LuIn3 [#221] | PW91 | density of states within about 0.2 eV of the Fermi energy 0.408 states/eV per atom
B1 titanium(IV) carbide, at a pressure of 7.5 GPa | DFT (LDA) | density of states within about 0.2 eV of the Fermi energy 0.148 states/eV per atom | Drude plasma energy ħω_p averaged over directions 3.566 eV | orientationally averaged ρλ figure of merit 23.65 10⁻¹⁶ Ω m²
TaVNb2S8, isolated sheet, +2.4% equibiaxial in-plane strain | DFT-PBE | density of states within about 0.2 eV of the Fermi energy 0.560 states/eV per atom | spin polarization near the Fermi level 31.51 % | highest spin magnetic moment among all atomic sites 1.485 μB | ΔE vs. the undeformed cell 9.928 meV/atom | mean in-plane 2D stress (positive = tensile) 2.035 N/m
Zr4C3N [#166], -2.25% equibiaxial strain in (0001) | PBE+rVV10L | density of states within about 0.2 eV of the Fermi energy 0.184 states/eV per atom | ΔE vs. the undeformed cell 22.01 meV/atom | average in-plane stress (σxx + σyy)/2 (tensile > 0) -12.38 GPa
TiMoCoAl5 [#123] | DFT-PBE | density of states within about 0.2 eV of the Fermi energy 0.727 states/eV per atom
face-centered cubic aluminium | DFT (LDA) | density of states within about 0.2 eV of the Fermi energy 0.383 states/eV per atom | mean carrier speed at the Fermi energy 14.98 10⁵ m/s | Hill-averaged shear modulus GH 41.13 GPa | Young's modulus E in the Hill approximation 107.6 GPa | C11 142.7 GPa | C12 69.10 GPa [experimental value: shear modulus 27 GPa (291 K), Young's modulus 70.3 GPa (isotropic), C11 108.2 GPa (single crystal, 293 K, isothermal), C12 62.6 GPa (single crystal, 293 K, ultrasonic)]
TiNb2CN2 [#44], ε_[001] = +1.5%, uniaxial | DFT-PBE | density of states within about 0.2 eV of the Fermi energy 0.345 states/eV per atom
Li2CdPb [#216] | revPBE | density of states within about 0.2 eV of the Fermi energy 0.199 states/eV per atom